crystal	symmetry	theory	optical anisotropy Δn	refractive index (RI)
Ca2B2O5	P21/c, No. 14	r2SCAN, of the electrons alone, at long wavelengths	0.064	1.658